First-principles data

Compound & Symmetry & Method & Mean Bader atomic volume of calcium [Å3] & Mean Bader atomic volume of copper [Å3] & Mean Bader atomic volume of silicon [Å3] \\
\hline
CaCu$_2$Si$_2$ & No. 139 & r2SCAN meta-GGA & 12.9 & 14.9 & 18.8 \\